Simulation summary

We ran r2SCAN on rhombohedral ordered In0.6Al0.4P (space group No. 160) and found that its formation enthalpy is -0.49 eV atom⁻¹. We ran MACE-MPA-0 (machine-learned potential) on trigonal Ir3Nb2Ru3 (space group No. 164) and found that its G_Hill is 135.9 GPa, its Hill Young's modulus EH is 356.7 GPa, its elastic stiffness constant C11 is 521.5 GPa, its elastic stiffness constant C12 is 231.6 GPa, its elastic stiffness constant C13 is 199.4 GPa and its elastic stiffness constant C33 is 550.7 GPa. When orthorhombic Cu2GeS3 (space group No. 44) (+1.5% biaxial strain parallel to (100)) is calculated with r2SCAN, the DOS within ~0.2 eV of EF is 0.045 states/eV per atom, the elastic strain energy is 3.266 meV/atom and the average in-plane stress (tensile positive) is 2.121 GPa. When trigonal Co5Ir2Pt3 (space group No. 156) is calculated with optB88-vdW, the DOS within ~0.2 eV of EF is 1.280 states/eV per atom, the spin polarization near the Fermi level is -17.79 % and the maximum site-projected spin moment is 1.800 Bohr magnetons. We ran r²SCAN+rVV10 on rhombohedral PbSSeZn (space group No. 160) and found that its lattice parameter a is 3.955 angstrom, its cell length c is 72.34 angstrom, its density is 5.851 g cm⁻³, its nearest-neighbor distance averaged over all atoms is 2.536 angstrom, its shortest Se–neighbor distance in the first coordination shell is 2.410 angstrom and its distance from selenium to the furthest atom in its first coordination sphere is 2.809 angstrom. We ran r2SCAN on monoclinic In2S2ScSi (space group No. 15) and found that its lattice parameter a is 6.728 angstrom, its b-axis lattice constant is 12.88 angstrom, its cell length c is 6.534 angstrom, its density is 4.606 g cm⁻³, its nearest-neighbor distance averaged over all atoms is 2.656 angstrom and its conventional unit-cell parameter β is 110.9 °. When tetragonal Al2HgO4 (space group No. 111) is calculated with r2SCAN, the lowest ω_opt(Γ) (< 0 if imaginary) is 51.55 cm-1. We ran PBEsol on tetragonal Ni2Pt5 (space group No. 139) (uniaxial strain ε = +1.5% along [110]) and found that its mean strain normal to the load axis is -0.590 %. We ran PBEsol+SOC on tetragonal Fe2MnNi4Pt (space group No. 123) and found that its net spin moment is 1.38 μB/atom. We ran PBEsol on monoclinic Al4AsGaSb4 (space group No. 8) and found that its electron effective mass m* is 0.20 mₑ. We ran LDA on orthorhombic Cl (space group No. 64) (under uniaxial strain of +2.25% in the [100] direction, other dimensions fixed) (remark: doubtful) and found that its mh* (harmonic average over directions) is 7.499 mₑ. We ran rev-vdW-DF2 on trigonal S4Se2VZr2 (space group No. 156) (under 2 GPa pressure) and found that its net spin moment is 0.09 μB/atom. When tetragonal AlFe7 (space group No. 139) ((001) biaxial strain, ε∥ = +3.6%, ε⊥ = 0) is calculated with PBEsol, the elastic strain energy is 24.00 meV/atom and the average in-plane stress (tensile positive) is 9.774 GPa. We ran r2SCAN on orthorhombic Ca2Ga2O5 (space group No. 46) and found that its lattice parameter a is 14.62 angstrom, its b-axis lattice constant is 5.589 angstrom, its cell length c is 5.365 angstrom, its density is 4.539 g cm⁻³, its nearest-neighbor distance averaged over all atoms is 1.979 angstrom and its shortest Ca–neighbor distance in the first coordination shell is 2.316 angstrom. When C9Cl5N (space group P-1) is calculated with HSE06+D3, the computed direct gap Eg,dir is 3.467 eV. We ran PET-OMAD-S (machine-learned potential) on Ga3Al2N4P (space group R3m) and found that its lowest ω_opt(Γ) (< 0 if imaginary) is 71.11 cm-1.